Si vacancy near the SiO₂/Si(111) interface, 1.5 Å into the Si from interface 2, Si coordination 4 by r²SCAN (remark: one site in one model; one charge is only metastable; the defect moves or rebonds away from this site; the same calculation in HSE06 missed its lab check) → transition level above valence band of Si (+2/+1) -0.69 eV
O interstitial near the interfaces of a HfO₂/SiO₂/Si(001) gate stack, 1.9 Å into the amorphous HfO2 from interface 2, the first interface of SiO2 with HfO2, bonded to 2 Hf + 1 O at charge 0, bonded to 3 Hf at charge -2 by TASK (remark: one site in one model; one charge is only metastable; the same calculation in HSE06 missed its lab check) → transition level above valence band of Si (0/-2) -1.84 eV
Si-Si + F complex at a regular bond near the Si₄O₅N₂/Si(001) interface, 0.1 Å into the a-Si₄O₅N₂ from interface 2 by r²SCAN (remark: one site in one model; the defect moves or rebonds away from this site; includes a wider rearrangement of the stack; its depth differs with its charge; the same calculation in HSE06 missed its lab check) → transition level above valence band of Si (0/-1) 0.47 eV